First-principles data

the N_S defect in freestanding single-layer 2H-MoS<sub>2</sub> at −2% biaxial strain was studied in r2SCAN+rVV10 (remark: not checked against measurements), where its formation energy of the neutral defect, referenced to N<sub>2</sub> gas and α-S equals 1.75 eV.